[HSE06] alpha-quartz silicon dioxide (space group P3₂21), N_O-Mg_Si, most stable configuration of each charge state (remark: its two charges lie on unlike sites or axes; not checked against measurements): donor level (+1/0) above Ev = 2.40 eV